HSE gives a substitutional Bi impurity at the Mn site in Mg5MnS6 (space group C2/m, No. 12) (site fraction 1/4) (remark: doubtful) a net spin moment of the cell of 14 μB. BEEF-vdW gives Se substituting for Cu in delafossite ScCuO2 (space group R-3m) (1 in 7) a net spin moment of the cell of 0.999 μB and a largest spin moment on one atom of 0.274 μB. r²SCAN predicts that a substitutional Ir impurity at the vanadium site in gadolinium vanadate (space group I4_1/amd, No. 141) (site fraction 1/6) has a net spin moment of the cell of 42 μB and a largest spin moment on one atom of 6.937 μB. GGA-PBEsol gives a substitutional C impurity at the Ni site in gamma-nickel orthosilicate (site fraction 1/16) a net spin moment of the cell of 30 μB and a largest spin moment on one atom of 1.590 μB. mBEEF gives a neutral Ti-on-Cu antisite in copper titanate (space group P-1, No. 2) (supercell size: 30 atoms) (remark: doubtful) a net spin moment of the cell of 0.228 μB and a largest spin moment on one atom of 0.530 μB. GGA-PBEsol predicts that a substitutional Ir impurity at the Ru site in NaBa3Ru2O9 (space group P6_3/mmc, No. 194) (site fraction 1/4) (remark: not the ground state; doubtful) has a net spin moment of the cell of 5 μB and a largest spin moment on one atom of 1.208 μB. PBEsol+U predicts that a substitutional O impurity at the F site (site 2 of 2) in Ag2MnF6 (space group C2/m, No. 12) (x_O = 8.33%) has a net spin moment of the cell of 5 μB and a largest spin moment on one atom of 3.015 μB. r²SCAN+rVV10 gives a substitutional Mo impurity at the vanadium site in VRu2Si (space group P4/mmm, No. 123) (site fraction 1/8) a net spin moment of the cell of 7.984 μB and a largest spin moment on one atom of 1.275 μB. optPBE-vdW gives a substitutional Nb impurity at the Pt site in Sr3CuPtO6 (space group C2/c, No. 15) (site fraction 1/4) (remark: not the ground state) a net spin moment of the cell of 3 μB and a largest spin moment on one atom of 0.502 μB. r²SCAN predicts that a substitutional Cd impurity at the Zn site in Cu2ZnO4 (space group I4_1/amd, No. 141) (site fraction 1/4) (remark: not the ground state) has a net spin moment of the cell of 16 μB and a largest spin moment on one atom of 1.029 μB. TM gives a substitutional As impurity at the Se site in Al2Se2Te (space group I4_1md, No. 109) (site fraction 1/16) a net spin moment of the cell of 1 μB and a largest spin moment on one atom of 0.288 μB. r²SCAN+D3(BJ)-ATM gives a substitutional La impurity at the Sr site in Sr3MoO6 (space group R-3, No. 148) (site fraction 1/12) a net spin moment of the cell of 1 μB and a largest spin moment on one atom of 0.542 μB. r²SCAN+rVV10 gives a neutral Zn monovacancy (site 3 of 8) in ordered ZnSe0.125Te0.875 (space group P3m1, No. 156) (supercell size: 48 atoms) (remark: doubtful: the moment doesn't fit the electron count, so bands are partly filled on this k-mesh) a net spin moment of the cell of 1.153 μB and a largest spin moment on one atom of 0.180 μB. r²SCAN predicts that Ge substituting for N (next to 1 Al and 3 Ga) in Ga5AlN4P2 (space group P3) (1 in 12) has a net spin moment of the cell of 1 μB and a largest spin moment on one atom of 0.191 μB. GGA-PBEsol predicts that a neutral F vacancy (3-fold site) in CsMnF4 (space group P4/n) (24-atom cell) has a net spin moment of the cell of 17 μB and a largest spin moment on one atom of 3.856 μB. GGA-PBEsol gives Co substituting for Mg (site 2 of 2) in beta-MgMoO4 (space group C2/m) (1 in 8) a net spin moment of the cell of 3 μB and a largest spin moment on one atom of 2.491 μB.